compound; space group; case; method; calculated smallest direct gap [eV]
AlAsO4; P3121; +1.5% biaxial strain in the (0001) plane; PBEsol; 4.138